{"formula": "rhombohedral PbSn2I6", "sg": "R-3m, no. 166", "xc": "r2SCAN+rVV10", "calculated band gap Eg [eV]": 2.1}
{"formula": "orthorhombic AgBiO3", "sg": "Cmmm, no. 65", "xc": "r2SCAN", "total magnetic moment per atom [μB per atom]": 0.0}
{"formula": "scheelite-type BaWO4", "xc": "r2SCAN", "elastic constant C11 [GPa]": 98.9, "elastic constant C12 [GPa]": 57.3, "elastic constant C13 [GPa]": 44.3, "elastic constant C33 [GPa]": 85.6, "elastic constant C44 [GPa]": 28.4, "elastic constant C66 [GPa]": 35.9}
{"formula": "tetragonal Ti5Ir4In", "sg": "P4/mmm, no. 123", "xc": "r2SCAN", "resistivity–mean free path product along the worst axis [×10⁻¹⁶ Ω m²]": 30.8, "degree of spin polarization of the current [%]": -2}
{"formula": "Na3Sn2Cl7", "sg": "Cmc21", "xc": "r2SCAN+rVV10", "E_hull [meV per atom]": 43, "atomisation energy per atom [eV per atom]": 3.27, "density ρ [g cm⁻³]": 2.98, "energy of formation including the spin-orbit interaction [eV per atom]": -1.638}
{"formula": "rhombohedral Li2SeO4", "sg": "R-3, no. 148", "xc": "r2SCAN", "electron density-of-states effective mass [mₑ]": 0.73, "NC (300 K) [per cm³]": 1.6e+19, "gap to the next-higher conduction band [eV]": 0.93, "effective hole mass [mₑ]": 8.4, "hole density-of-states effective mass [mₑ]": 8.4, "300 K effective density of valence-band states NV [per cm³]": 6.1e+20}
{"formula": "K6H5Cl", "sg": "C2/m", "xc": "r2SCAN with spin–orbit coupling", "spin splitting ΔEVB [meV]": 0.00, "linear-in-k valence-band spin-splitting parameter [eV Å]": 0.00, "magnitude of the conduction-band spin splitting [meV]": 0.00, "CB spin-splitting coefficient α [eV Å]": 0.00}
{"formula": "monoclinic Na3Al(HPO4)(PO4)(OH)", "sg": "C2/m, no. 12", "xc": "r2SCAN", "bulk-to-shear modulus ratio": 1.89, "P-wave velocity VP [km/s]": 6.48, "transverse acoustic velocity [km/s]": 3.61, "average sound velocity [km/s]": 4.02, "Debye temperature [K]": 538, "minimum lattice thermal conductivity [W m-1 K-1]": 1.5}
{"formula": "triclinic C18H18GeSn", "sg": "P-1, no. 2", "xc": "r2SCAN+rVV10", "formation energy per atom [eV per atom]": 0.1}
{"formula": "monoclinic Ce3As2N2", "sg": "C2/m, no. 12", "xc": "r2SCAN", "effective mass of electrons [mₑ]": 12.00}
{"formula": "tetragonal Ru2FeGa", "sg": "P4/mmm, no. 123", "xc": "r2SCAN", "resistivity–mean free path product along the worst axis [×10⁻¹⁶ Ω m²]": 21.3}
{"formula": "RbKFeO3", "sg": "P-1", "xc": "r2SCAN+U", "effective mass of electrons [mₑ]": 3.90}
{"formula": "monoclinic MnSe5", "sg": "P2/m, no. 10", "xc": "r2SCAN+rVV10", "calculated minimum direct band gap [eV]": 0.47}
{"formula": "monoclinic C9H8N2O2S", "sg": "P21, no. 4", "xc": "r2SCAN+rVV10", "average partial charge on carbon by Bader partitioning [e]": 0.30, "average partial charge on hydrogen by Bader partitioning [e]": 0.13, "average partial charge on oxygen by Bader partitioning [e]": -1.14, "average partial charge on nitrogen by Bader partitioning [e]": -0.81, "average partial charge on sulfur by Bader partitioning [e]": 0.12}
{"formula": "tetragonal Ti3Mn2Al", "sg": "P4/mmm, no. 123", "xc": "r2SCAN", "imaginary part of the interband dielectric function at 0.5 eV": 21, "imaginary part of the interband dielectric function at 0.75 eV": 28, "imaginary part of the interband dielectric function at 1 eV": 32, "imaginary part of the interband dielectric function at 1.25 eV": 22, "imaginary part of the interband dielectric function at 1.5 eV": 23, "imaginary part of the interband dielectric function at 2 eV": 37}
{"formula": "tetragonal CsKCd2As2", "sg": "P4mm, no. 99", "xc": "r2SCAN+rVV10", "E_hull [meV per atom]": 15, "atomisation energy per atom [eV per atom]": 2.29, "density ρ [g cm⁻³]": 5.13}
{"formula": "trigonal FrRbSeO3", "sg": "P-3m1, no. 164", "xc": "r2SCAN", "V/N [Å3/atom]": 23}
{"formula": "RbLuSe4", "sg": "P4/nbm", "xc": "HSE06", "calculated minimum direct band gap [eV]": 2.07, "calculated Eg (with SOC) [eV]": 1.11}
{"formula": "orthorhombic CdMnCrS4", "sg": "Imma, no. 74", "xc": "r2SCAN", "total magnetic moment per atom [μB per atom]": 1.0}
{"formula": "GeO2", "sg": "I41/amd", "xc": "HSE06", "calculated minimum direct band gap [eV]": 5.16, "calculated Eg (with SOC) [eV]": 4.49, "measured": "GeO2 (amorphous): optical gap = 5.63 eV; GeO2 (rutile, P42/mnm): band gap = 4.68 eV"}
{"formula": "tetragonal MnFe2Ir", "sg": "P4/mmm, no. 123", "xc": "r2SCAN", "resistivity–mean free path product along the worst axis [×10⁻¹⁶ Ω m²]": 15.6, "degree of spin polarization of the current [%]": -42}
{"formula": "skutterudite IrP3", "sg": "Im-3", "xc": "r2SCAN", "electron density-of-states effective mass [mₑ]": 3.3, "NC (300 K) [per cm³]": 1.5e+20, "gap to the next-higher conduction band [eV]": 0.22, "effective hole mass [mₑ]": 0.16, "hole density-of-states effective mass [mₑ]": 0.15, "300 K effective density of valence-band states NV [per cm³]": 1.5e+18}
{"formula": "monoclinic Th(CO3)2", "sg": "C2/c, no. 15", "xc": "r2SCAN", "energy offset between the first and second valence bands [eV]": 0.00}
{"formula": "monoclinic ReSbO2F8", "sg": "P21/c, no. 14", "xc": "r2SCAN with spin–orbit coupling", "spin splitting ΔEVB [meV]": 0.00, "linear-in-k valence-band spin-splitting parameter [eV Å]": 0.00, "magnitude of the conduction-band spin splitting [meV]": 0.00, "CB spin-splitting coefficient α [eV Å]": 0.00}
{"formula": "Li6NBr3", "sg": "Ibca", "xc": "r2SCAN", "G-modulus [GPa]": 13.9, "Young's modulus [GPa]": 35.4, "Poisson's ratio (μ)": 0.27, "density ρ [g cm⁻³]": 2.65, "bulk modulus −V(∂P/∂V) [GPa]": 25.6, "universal anisotropy": 0.25}
{"formula": "triclinic PaUTi2O8", "sg": "P1, no. 1", "xc": "r2SCAN+U", "hole effective mass along [100] [mₑ]": 10}
{"formula": "rhombohedral La4AsTe3", "sg": "R-3m, no. 166", "xc": "r2SCAN+rVV10", "calculated Eg (with SOC) [eV]": 0.00}
{"formula": "cubic Co2GaGe", "sg": "Fm-3m, no. 225", "xc": "r2SCAN", "total magnetic moment per atom [μB per atom]": 0.4}
{"formula": "AgBi6O4(PO4)4", "sg": "P-1", "xc": "r2SCAN", "Bader volume averaged over Ag sites [Å^3]": 15.5, "Bader volume averaged over Bi sites [Å^3]": 18.6, "Bader volume averaged over P sites [Å^3]": 2.8, "Bader volume averaged over O sites [Å^3]": 14.1}
{"formula": "SrCaZn2Ga2", "sg": "P-3m1", "xc": "r2SCAN", "unscreened plasma energy of the conduction electrons [eV]": 3.92, "minimum Drude plasma frequency over polarization directions [eV]": 3.86, "energy of the lowest plasmon mode [eV]": 12.22, "plasmonic quality factor −ε1/ε2 at 633 nm": 0.33, "fraction of incident sunlight absorbed by an opaque specimen [%]": 42, "visible transmittance T_vis at a film thickness of 10 nm [%]": 27}
{"formula": "orthorhombic ScSbTe3", "sg": "Pnma, no. 62", "xc": "r2SCAN+rVV10", "zz component of the Sc electric-field-gradient tensor in its principal axis system [×10²¹ V/m²]": -1.05, "(Vxx − Vyy)/Vzz at the Sc site": 0.09, "modulus of the scandium nuclear quadrupole coupling e²Qq/h [MHz]": 5.61, "Sc NQR frequency ν_NQR (highest line) [MHz]": 1.20, "zz component of the Sb electric-field-gradient tensor in its principal axis system [×10²¹ V/m²]": -11.3, "(Vxx − Vyy)/Vzz at the Sb site": 0.25}
{"formula": "monoclinic Tl2LaPuS4", "sg": "P2/m, no. 10", "xc": "r2SCAN+rVV10", "total magnetic moment per atom [μB per atom]": 0.0}